Computed values

Within PET-OMat-S (machine-learned potential), ordered Mg0.2Hg0.8S (I-4m2) is found to have a volume of 26.1 Å³/atom. Within PBEsol, Pb2SnSeTe2 (Imm2) (+1.6% biaxial strain in the (010) plane) is found to have a volume of 31.9 Å³/atom. Fe3GaO6 (R3) (-1% biaxial strain in the (0001) plane) was studied in PBEsol, where its largest spin moment on one atom equals 3.962 μB. Within PBEsol, Cd3Be3SSe5 (P3m1) (remark: doubtful: it includes the strain energy of another functional's geometry) is found to have a formation energy of -0.59 eV/atom.